DFT results

At the MACE-MPA-0 (machine-learned potential) level, FeMnPtNi (space group Pmmm, #47) ((001)-plane biaxial strain: +3%) shows an elastic strain energy of 12.03 meV/atom and a mean in-plane stress σ∥ (positive = tensile) of 4.762 GPa.